monoclinic BiS₂Sb₃Se₂Te₂ (Pm) / PET-OMat-S+D3(BJ) (machine-learned potential) / formation energy from the elements: -0.28 eV per atom
rhombohedral C₂SiSn (R3m), Bi_Sn, on 1 of 7 sublattice sites / PBEsol+D3(BJ) (remark: doubtful: it includes the strain energy of another functional's geometry) / ΔE_sub: 1.94 eV
tetragonal Si₅Sn₃ (P4̄m2), Ga_Sn (site 2 of 2), on 1 of 12 sublattice sites / MACE-MPA-0 (machine-learned potential) / ΔE_sub: -0.05 eV
D022 TiAl3 (I4/mmm), Ta substituting for Ti, 1 in 9 / HISS / density of states N(E) averaged over approximately EF ± 0.4 eV: 0.295 states/eV per atom
tetragonal GeO₄Ti (I4₁md), neutral Va_Ti, periodic cell with 48 atoms / DFT (PBEsol) (remark: doubtful: the moment doesn't fit the electron count, so bands are partly filled on this k-mesh) / total magnetization of the cell: 2.298 Bohr magnetons / largest local magnetic moment (spin contribution): 0.486 Bohr magnetons
trigonal Cu₂Se₂Sr (P3̄m1) / DFT (r2SCAN) / volume: 21.0 Å3/atom
zircon-type CrEuO₄ (100) surface, 3.6 Å slab / hybrid DFT (HSE06) / calculated electronic band gap: 0.31 eV
Pt4PdNi3Ge8 (Cm), Co substituting for Ni (site 3 of 3), 1 in 6 / DFT (r2SCAN) / density of states N(E) averaged over approximately EF ± 0.4 eV: 0.279 states/eV per atom
orthorhombic BeS₂Se₂Zn₃ (Cmm2), neutral Va_S, periodic cell with 32 atoms / hybrid DFT (HSE06) / calculated maximum bandgap in the neighbourhood of the Fermi energy: 3.132 eV / calculated energy gap between occupied and unoccupied states: 3.132 eV
MgPt6Bi (P4/mmm), neutral Bi-on-Pt antisite (next to 4 Bi and 8 Pt), 32-atom cell / BEEF-vdW / density of states N(E) averaged over approximately EF ± 0.4 eV: 0.604 states/eV per atom
Cr4SnSe8 (F-43m), neutral Sn-on-Cr antisite, 26-atom cell, from the pure elements / DFT (LDA) (remark: doubtful: it includes the strain energy of another functional's geometry) / energy of formation: 0.27 eV
MgCdHg2Te4 (P-42m), Au substituting for Cd, 1 in 4 / hybrid DFT (HSE06) / calculated maximum bandgap in the neighbourhood of the Fermi energy: 0.795 eV / calculated energy gap between occupied and unoccupied states: 0.000 eV
Ti2Co2Pd (P4/mbm), (101) surface, 5.3 Å film / hybrid DFT (HSE06) / calculated electronic band gap: 0.00 eV
monoclinic Al₈As₁₂Ga₃In (Cm) / hybrid DFT (HSE06) / calculated electronic band gap: 2.09 eV
rhombohedral tantalum disulphide (TaS₂) (R3̄m), Sc_Ta, x_Sc = 14.3% / r2SCAN+D3(BJ) / a-axis lattice constant: 3.419 Å / unit cell dimension c: 18.12 Å / average nearest-neighbor distance at the 6-coordinate dopant site: 2.522 Å / relative variation of the volume per atom: 3.243 %
SrZnBiSb (I4/mmm) / DFT (PBEsol) / elastic modulus C44: 21.80 GPa / polycrystalline Poisson's ratio ν (Hill average): 0.252 / polycrystalline longitudinal sound velocity: 3.149 km/s / transverse sound velocity vt of the polycrystalline aggregate: 1.814 km/s / θD from elastic constants: 198.3 K
rhombohedral La₂MgO₆Sn (112̄0) surface (R3̄), 11.4 Å slab / optB88-vdW / conduction band minimum below the vacuum level: 3.21 eV
FrRbMnF6 (F-43m), (110) surface, 9.4 Å film / hybrid DFT (HSE06) / specific surface energy: 0.13 J/m2
hexagonal AlAs₂Zr₆ (P6̄2m) / PET-OMat-S (machine-learned potential) / wavenumber of the lowest-lying optical phonon at the Brillouin zone centre (negative if imaginary): 80.52 1/cm
rhombohedral Hf₅N₈Sc₃ (R3̄m), neutral Sc_Hf (site 2 of 3), periodic cell with 32 atoms / optB88-vdW / density of states N(E) averaged over approximately EF ± 0.4 eV: 0.244 states/eV per atom
B11 AuTi, Sn_Ti, on 1 of 16 sublattice sites / hybrid DFT (HSE06) / ΔE_sub: 0.82 eV
NbIr (Pmma), Cu substituting for Nb (site 2 of 2), 1 in 12 / DFT (LDA) / density of states N(E) averaged over approximately EF ± 0.4 eV: 0.786 states/eV per atom
orthorhombic B₄HfTi₂ (Immm), Nb_Ti, on 1 of 10 sublattice sites / DFT (r2SCAN) / ΔE_sub: -0.01 eV
orthorhombic CaMg₂Rh (010) surface (Pnma), 7.8 Å slab / DFT (r2SCAN) / mean nearest-neighbor separation: 2.740 Å / separation of the film's two opposite outermost atomic planes: 6.795 Å / shortest interatomic distance: 2.632 Å
Hf2NbTe6 (C2/m), sheet, 1 layer / r2SCAN+D3(BJ) / work function φ: 4.75 eV
beta1-AlCu₃ (Fm3̄m), Sc_Al, on 1 of 8 sublattice sites / DFT (r2SCAN) / a-axis lattice constant: 5.820 Å / average nearest-neighbor distance at the 8-coordinate dopant site: 2.625 Å / relative variation of the volume per atom: 1.909 %
Zr5Rh2Pt (Fmmm), neutral Pt-on-Zr antisite (15-fold site), 32-atom cell, from the pure elements / DFT (PBEsol) / energy of formation: -0.91 eV
RuH (Fm-3m), (110) surface, 7.0 Å film / HISS / work function φ: 4.53 eV
orthorhombic Ag₂BaCaF₂SeTe (Imm2) / GAM (remark: doubtful: it includes the strain energy of another functional's geometry) / formation energy referenced to the P4mm phases of Ba₂Ag₂SeTeF₂ and Ca₂Ag₂SeTeF₂: 11.64 meV per atom
ScPtAgIn (F-43m), (110) surface, 9.3 Å film / DFT (PBEsol) / specific surface energy: 1.23 J/m2
tetragonal Au₄SnY (P4/mmm) / HSEsol / calculated electronic band gap: 0.00 eV
2H-niobium(IV) telluride, two-dimensional structure, 2L / BEEF-vdW / density of states N(E) averaged over approximately EF ± 0.2 eV: 1.041 states/eV per atom